Crystal & Space group & Functional & Result \\
\hline
triclinic C$_{16}$H$_{24}$N$_2$NiO$_{10}$S$_2$ & No. 2 & r²SCAN+rVV10 shifted to the HSE06 gap & direct absorption onset at α = 1 μm⁻¹ 3.91 eV; calculated excess of the optical onset over the energy gap 0.03 eV; direct absorption onset at α = 10 μm⁻¹ 4.18 eV; coefficient of direct absorption for 589 nm light 0.00 per μm; ideal solar cell efficiency for a 0.5 μm thick absorber with direct absorption only 0.1 % \\
triclinic C$_{24}$H$_{20}$Mn$_3$N$_{10}$O$_{10}$ & No. 2 & r²SCAN+rVV10 & second-order elastic constant C$_{44}$ 8.0 GPa; second-order elastic constant C$_{55}$ 10.2 GPa; second-order elastic constant C$_{66}$ 7.2 GPa; second-order elastic constant C$_{14}$ -0.6 GPa; second-order elastic constant C$_{15}$ -1.0 GPa; second-order elastic constant C$_{16}$ 2.1 GPa \\
triclinic BrCl$_8$Pu$_2$ & No. 2 & r²SCAN+rVV10 & formation energy from the elements -1.8 eV per atom \\
monoclinic GaSiTe$_3$ & No. 12 & r²SCAN + spin-orbit coupling & r2SCAN band gap with spin-orbit coupling 0.43 eV \\